We ran r²SCAN+rVV10 on the perovskite polymorph of KNbO$_3$ ((001) thin film at a biaxial misfit strain of -1%, Cm symmetry, a ≤ b in pseudocubic notation) (remark: not checked against measurements; functionals give different space groups) and found that its mean polar displacement of Nb along a is 0.060 Å, its mean polar displacement of Nb along b is 0.060 Å and its mean polar displacement of Nb along c is 0.164 Å.